First-principles data

Calculations on lithium radium chloride (LiRaCl3) in No. 167 with DFT-HSE06 yield a calculated smallest direct gap of 6.19 eV.